* ordered Cd₀.₂₅Zn₀.₇₅S₀.₇₅Se₀.₂₅ in Pma2: DFT (LDA) theoretical widest gap near the Fermi level 1.265 eV, theoretical gap between filled and empty levels 1.265 eV
* Cs₂UO₄ in I4/mmm, point defect Nb(U), 1 in 5: DFT-HSE06 (remark: doubtful: the run may have ended in a false, metastable or unconverged electronic or spin state) theoretical widest gap near the Fermi level 3.469 eV, theoretical gap between filled and empty levels 0.000 eV, largest spin moment on one atom 0.191 μB
* KCuTe in P6₃/mmc, point defect Zn(Cu), 1 in 8: DFT-r2SCAN (remark: doubtful: the moment doesn't fit the electron count, so bands are partly filled on this k-mesh) theoretical widest gap near the Fermi level 0.445 eV, theoretical gap between filled and empty levels 0.000 eV
* AgAuGa₂Se₄ in I-4, point defect Cd(Ag), 1 in 5: DFT-HSE06 theoretical widest gap near the Fermi level 0.646 eV, theoretical gap between filled and empty levels 0.000 eV